Calculated properties

N-vacancy defect near the interface between SiO$_2$ and GaN(1$\bar{1}$00), 1.7 Å into the GaN from interface 1, at a site bonded to 4 Ga / HISS (remark: one site in one model; the defect moves or rebonds away from this site; its rebonding leaves an atom further out short of a bond; the same calculation in HSE06 missed its lab check) / transition level above valence band of GaN (+2/+1) 0.49 eV
Ge:Ti (Fd-3m, 3.12 at.% substitutional, N_Ti = 1.4×10²¹ cm⁻³), periodic array of neutral dopants, at the undoped r2SCAN lattice, no spin-orbit coupling, conduction band edge taken at L / TASK on r²SCAN geometries (remark: not checked against measurements) / energy of the conduction valley at Γ relative to the band edge (undoped host) -0.077 eV / change on doping in the energy of the conduction valley at Γ relative to the band edge 0.114 eV / energy of the conduction valley at 0.81 of the way from Γ to X relative to the band edge (undoped host) 0.439 eV
4H-SiC [P6$_3$mc], defect pair of substitutional vanadium on the Si site and substitutional P on the C site, 4H polytype, charge 0, spin 1, on the quasi-cubic site of C and the quasi-cubic site of Si, about C3v symmetry, nucleus: P with 3 Si at 2.15 to 2.16 Å and 1 V at 2.28 Å, part of the defect, 2.28 Å from the atom with the most spin / r²SCAN on HSE06 geometries (remark: the isotropic part lacks core polarization) / isotropic ³¹P hyperfine coupling a -64.5 MHz / axial ³¹P hyperfine coupling b (A∥ = a + 2b) 0.10 MHz
PtAl$_2$ [Fm$\bar{3}$m], unsupported 1.46-nm-thick nanosheet with (110) faces, made, 7 atomic layers / r2SCAN meta-GGA (remark: not checked against measurements) / excess energy over the bulk crystal (0 K) 0.220 eV/atom / excess energy per nominal surface area (0 K) 1.50 J/m²
bare Co(0001) surface, C atom (in C2H5; bonded to 3 H and C, and to Co of the surface) of the adsorbed product of the step ZnEt2 → ZnEt* + Et*, coverage 1.19 per nm² / r²SCAN+rVV10 (remark: the product may have lower forms) / shortest bond length C-H 1.09 Å / longest bond length C-H 1.13 Å / bond length C-C 1.53 Å / bond length C-Co (to the surface) 2.36 Å / height above the adsorbate-free surface's top heavy atom 2.5 Å
amorphous multicomponent oxide with In, Ga and Zn cations in a mole ratio of 3:2:1, O atom (bonded to 3 In; 2.47 Å from the defect) at interstitial H (charge -1; as H on metal; nearest metals Ga at 1.6 Å, In at 2.3 Å, Zn at 2.7 Å, In at 2.8 Å and In at 3.3 Å) / r2SCAN meta-GGA (remark: not checked against measurements; a learned potential made the glass; usually not the lowest form at this charge; without the cell's charged background, about 0.2 eV higher per unit of positive charge; with the core hole its sign may differ) / initial-state O 1s binding-energy shift (relative to its element's mean in the defect-free film) -0.26 eV / initial-state O 1s binding-energy shift (relative to the same atom without the defect) -0.20 eV
H loss from adsorbed cyclo[CH$_2$CH$_2$CH$_2$CH$_2$CH$_2$] to give adsorbed cyclo[CH$_2$CH$_2$CH$_2$CH$_2$CH] and adsorbed H on Sc/Si-terminated ScSi(010) (axes ordered c < a < b) / optB88-vdW//rev-vdW-DF2 (remark: not checked against measurements) / reaction energy (each species adsorbed separately) -0.15 eV
short-circuited Ru(0001)/wurtzite AlN(0001)/Ru(0001) capacitor, 8 cation planes thick, hcp Ru strained to fit the film, abrupt single-domain model, with 2/3 N added for each outermost cation at its top interface, polarized away from the top interface / RPBE on r²SCAN+rVV10 geometries (remark: not checked against measurements; sensitive to the k-mesh in the reference capacitor) / shift of the top interface's electron barrier from the stoichiometric interface's -1.15 eV
Ge dangling bond (backed by two Ge and one Si) with N in place of the Ge near the interface of SiO2 on relaxed Si0.25Ge0.75(001), 0.5 Å into the Si0.25Ge0.75 from interface 2 / HSE06 hybrid DFT (remark: one site in one model; this method missed its lab check) / transition level above valence band of Si0.25Ge0.75 (0/-1) 0.81 eV / transition level above valence band of Si0.25Ge0.75 (-1/-2) 0.82 eV
aqueous-phase hydrolysis of the Hf-O linkage by water in the Hf(OH)$_3$-OHf(OH)$_3$ cluster representing HfO$_2$, 6 further explicit waters, in pure water, hydrolysis / ωB97M-V/SMD//B3LYP-D4 (remark: this method missed its lab check; the change with temperature is unreliable; the metal has fewer neighbors than in many solids, so may react far more easily than its film; the metal may hold too few waters; ωB97M-V's barriers on metals are below measured ones; forms with a further bridge, which can be much lower, were left out) / Gibbs energy barrier at 80 °C (largest rise from the reactants or any minimum reached first) 50.0 kJ/mol / log10 of the Eyring rate per bond in s⁻¹ (80 °C, in pure water) 5.5 / Gibbs energy barrier at 160 °C (largest rise from the reactants or any minimum reached first) 50.6 kJ/mol / log10 of the Eyring rate per bond in s⁻¹ (160 °C, in pure water) 6.8
amorphous InGaZnO$_4$ with 6.9 OH/nm², band of the symmetric Si-Cl stretch of Cl bonded to Si (mixed with the skeletal bend at Si bonded to two Cl, O and Si; the 3rd highest in wavenumber of 3 such; one mode per cell) at the reacting site before the step O-H* + O-Si(SiCl3)Cl2* → (O)2Si(SiCl3)Cl* + HCl (earlier: Si2Cl6 binds at O-H and loses Cl as HCl; SiCl3 = trichlorosilyl), 1.2 nm² cell / r²SCAN+rVV10 (remark: not checked against measurements; one small patch, and a learned potential made the glass) / infrared intensity (per cell, field normal to the surface) 14 km/mol
gaseous Sc(tBu)Cl2⁺, doublet, rearranged, cation of: (tert-butyl)dichloroscandium / ωB97X-D3(BJ) / Hirshfeld charge on the Sc atom 0.68 e / Hirshfeld charge on each Cl atom -0.16 e / Hirshfeld spin population on the Sc atom 0.15 / lowest Hirshfeld spin population on one Cl atom 0.00 / highest Hirshfeld spin population on one Cl atom 0.02
dissociation of adsorbed NiCl$_2$ into adsorbed NiCl and Cl on Ni/Si-terminated NiSi(111) with 7.8 preadsorbed Ni atoms per nm², 1.16 nm² cell / optB88-vdW//rev-vdW-DF2 (remark: the same calculation in rev-vdW-DF2 missed its lab check on clean surfaces' barriers; the barrier may be too high, as the path starts above the reactants' lowest state; the saddle has no imaginary mode on a rigid slab; the clean surface's value is doubtful) / energy of the transition state less that on the clean surface, both relative to the gas -0.35 eV
polar orthorhombic (Pca21) Hf0.75Zr0.25O2 with Sc on 6.25% of the cation sites and compensating vacancies on 1.56% of the O sites, stress-free, one quasi-random Hf23Zr7Sc2O63 cell, lowest unconstrained path found for polarization reversal in 32 formula units / r²SCAN+rVV10 (remark: not checked against measurements) / switching barrier 50.3 meV per formula unit
bare (0001)-oriented β-Si$_3$N$_4$ surface, Si atom (bonded to 4 F, and to N of the surface) of intact adsorbed SiF4, coverage 0.67 per nm² / HSE06 ΔSCF on r²SCAN+rVV10 geometries (remark: not checked against measurements; the surface is metastable, as it has a lower form; partly dissociated, with a bond stretched by over 18%; at best metastable, as a reacted form is lower) / core-level Si 2p3/2 binding-energy shift (relative to Si bonded to 4 F in gaseous SiF4) -0.95 eV
monoclinic ZrO2 [P21/c], Si on Zr's site next to interstitial O, charge -2, at a 3-fold site of O, C1 symmetry, local vibrational mode: the 2nd highest of 3 / RPBE at r²SCAN's lattice (remark: its lab check passed, but had no case like this) / harmonic wavenumber (72-site cell, one k-point) 897 cm-1
zinc-blende GaSb [F$\bar{4}$3m], Ar at an interstitial site (Ar$_{\mathrm{i}}$) / HSE06 hybrid DFT (remark: a lower state may be missing; this method missed its lab check) / only stable charge 0.00 e
fluorinated wurtzite ZnO(10-10), with 11.9 F per nm², reacted ClF3 (split into ClF2 (on O and Zn) and F (on Zn)), coverage 0.75 per nm² / r²SCAN on r²SCAN+rVV10 geometries (remark: the surface is metastable, as it has a lower form; other products may be lower) / shift of the vacuum level by the adsorbate (relative to the adsorbate-free surface) -0.07 eV
rutile GeO$_2$, substitutional Cu on the Ge site (Cu$_{\mathrm{Ge}}$), net spin 2 μB at charge -1 and 1 μB at charge -2 / HSE06 hybrid DFT (remark: such values missed their lab check) / relaxation energy (charge -1, from the geometry of charge -2) 0.85 eV / Huang Rhys factor (charge -1, from the geometry of charge -2) 12 / effective phonon energy (charge -1, along the -1/-2 configuration coordinate) 62 meV / relaxation energy (charge -2, from the geometry of charge -1) 0.88 eV / Huang Rhys factor (charge -2, from the geometry of charge -1) 12 / effective phonon energy (charge -2, along the -1/-2 configuration coordinate) 63 meV
elementary step Zn(C$_2$H$_5$)$_2$* → Zn(C$_2$H$_5$)* + C$_2$H$_5$* on the Mo(110) surface precovered by acetylacetonate (2.3 per nm²), 1.75 nm² cell, acac: acetylacetonate / optB88-vdW//rev-vdW-DF2 (remark: the same calculation in rev-vdW-DF2 missed its lab check on clean surfaces' barriers; the layer has a lower arrangement that the search missed; the clean surface's cell may differ in width) / energy of the transition state less that on the clean surface, both relative to the gas 0.60 eV
am-In$_2$O$_3$, metal atom (of those within 4 Å) whose 1s level changes most at an O vacancy (charge +2) / r²SCAN ΔSCF (remark: not checked against measurements; a learned potential made the glass; some sites aren't minima in HSE06; some sites include a lasting rearrangement of the glass) / scatter (1σ) of the core-level In 3d binding-energy shift (over 29 sites where that is In) 0.23 eV
amorphous Ga2O3, O atom (bonded to 3 Ga; 2.09 Å from the defect) at an O vacancy holding one H (charge -1; as H on metal; the missing O was bonded to 3 Ga; nearest metals Ga at 1.4 Å, Ga at 1.7 Å, Ga at 2.1 Å, Ga at 3.1 Å and Ga at 3.5 Å) / HSE06 on r²SCAN geometries (remark: such values missed their lab check; a learned potential made the glass; metals trap two of the electrons) / quadrupole coupling C_Q of ¹⁷O 4.76 MHz
reaction Ru(acac)2(CO)2* + O* → Ru(acac)2(CO)* + CO2* on Ru(10-11), acac: acetylacetonate / harmonic transition-state theory on r²SCAN+rVV10//rev-vdW-DF2 (remark: the same calculation in rev-vdW-DF2 missed its lab check on barriers; the barrier may be far too high, as the path may not begin at the reactant's lowest pose; only an estimate, as no saddle converged) / log10 of the forward rate constant in s⁻¹ (200 °C, per site at unit coverages) -7.8 / log10 of the forward rate constant in s⁻¹ (300 °C, per site at unit coverages) -4.0 / log10 of the forward rate constant in s⁻¹ (400 °C, per site at unit coverages) -1.3 / log10 of the backward rate constant in s⁻¹ (300 °C, per site at unit coverages) -0.5
gaseous NOI, name: iodooxonitrogen / binary-encounter-Bethe (BEB) theory on Hartree-Fock orbitals with an ωB97M-V threshold (remark: this method missed its lab check) / peak total electron-impact ionization cross section 8.02 Å²